Calculated properties

ZrGaAl₂ (#139), at p = 20 GPa | r²SCAN | near-Fermi-level density of states (DOS, window half-width ≈ 0.2 eV) 0.270 states/eV per atom | ⟨vF⟩ 7.322 10⁵ m/s
Pd4Zn2CdSn (P4/mmm) | r2SCAN+SOC | near-Fermi-level density of states (DOS, window half-width ≈ 0.2 eV) 0.366 states/eV per atom
zinc-blende cobalt mononitride, -3% uniaxial deformation along [110] | GGA-PBEsol | near-Fermi-level density of states (DOS, window half-width ≈ 0.2 eV) 0.700 states/eV per atom | ⟨vF⟩ 5.007 10⁵ m/s | strain energy per atom 4.443 meV/atom | uniaxial stress (+ tensile, − compressive) -5.103 GPa
ZrTaGe2Si2 (C2/m) | AM05 | near-Fermi-level density of states (DOS, window half-width ≈ 0.2 eV) 0.499 states/eV per atom